First-principles data

free-standing (110) slab of polar orthorhombic (Pca21) Hf0.5Zr0.5O2 with 8 cation layers, polar axis c, Hf and Zr in alternate planes, with 3 HF taken up on each face per 37 Å² cell / r2SCAN+rVV10 (remark: not checked against measurements) / mean bond length in cation plane 1 from each surface, averaged over both sides 2.107 Å / mean bond length in cation plane 2 from each surface, averaged over both sides 2.125 Å / mean bond length in cation plane 3 from each surface, averaged over both sides 2.138 Å / mean bond length in cation plane 4 from each surface, averaged over both sides 2.136 Å